According to rSCAN, orthorhombic Pt<sub>2</sub>GeSi [Pmn2<sub>1</sub>] has an average DOS within approximately ±0.2 eV of the Fermi level of 0.224 states/eV per atom. At the DFT-PBE level, the rhombohedral InBP<sub>2</sub> (11-20) surface [R3m] (t<sub>film</sub> = 5.4 Å) shows an E<sub>vac</sub> − E<sub>VBM</sub> of 4.1 eV. According to GFN1-xTB (tight binding), a neutral Ge vacancy (site 7 of 7) in Ge7Si5 [P1] (24-atom cell) has a calculated energy of the lowest unoccupied state relative to the highest occupied state of 0.000 eV. According to r2SCAN+rVV10, a sheet of GeBi2Se4 [R3m] (1 layer) has a ⟨d<sub>NN</sub>⟩ of 2.814 Å, a thickness d from the bottommost to the topmost atom of 10.66 Å and a lattice parameter a of 4.048 Å. At the r2SCAN+D4 level, rhombohedral InGaSSe [R3m] shows an electron effective mass m* of 0.16 m_e. At the PET-OMAD-S (machine-learned potential) level, monoclinic TiSn<sub>3</sub>S<sub>4</sub>Se<sub>4</sub> [C2/m] shows an average volume per atom of 24 Å^3/atom. According to DFT-r2SCAN, Nb6CN2 [P-3m1] has an average DOS within approximately ±0.4 eV of the Fermi level of 0.401 states/eV per atom. According to DFT-PBE, the F<sub>N</sub> defect in rhombohedral Zr<sub>4</sub>C<sub>3</sub>N [R-3m] (1 of 4 replaced) has an average DOS within approximately ±0.4 eV of the Fermi level of 0.238 states/eV per atom.